Calculated properties

| formula | case | functional | remark | I-Si bond distance [Å] | height along the surface normal, measured from the adsorbate-free slab's topmost heavy atom [Å] |
|---|---|---|---|---|---|
| amorphous SiO2 with a surface OH density of 4.1 nm⁻² | I atom (in a molecule with no bond to the surface; bonded to Si; one of 4 alike) of intact adsorbed SiI4, coverage 0.69 per nm² | r²SCAN+rVV10 | one small patch, and a learned potential made the glass; the surface is metastable, as it has a lower form | 2.42 | 2.2 |